- Hf<sub>2</sub>InN (space group P6<sub>3</sub>/mmc, #194), H<sub>i</sub>: r2SCAN meta-GGA binding energy (BE) of one additional H atom -0.13 eV, relaxation volume of one H interstitial 1.7 Å³, difference in total cell magnetic moment (with minus without one interstitial H atom) 0.00 μB